Simulation summary

According to r²SCAN+rVV10, a wurtzite AlN(0001) film sandwiched between two Pt(111) electrodes under short-circuit boundary conditions (8 cation planes thick, fcc Pt strained to fit the film, abrupt single-domain model, with 1/3 N removed for each outermost cation at its top interface, polarized away from the top interface, at the interface that the polarization points away from) (remark: not checked against measurements; an electrode reconstructed) has an areal density of contacts from the film's N to the electrode's Pt of 8.0 per nm², a shortest length of contacts from the film's N to the electrode's Pt of 2.15 Å, a mean length of contacts from the film's N to the electrode's Pt of 2.15 Å, an areal density of contacts from the film's Al to the electrode's Pt of 32.0 per nm², a shortest length of contacts from the film's Al to the electrode's Pt of 2.41 Å and a mean length of contacts from the film's Al to the electrode's Pt of 2.76 Å.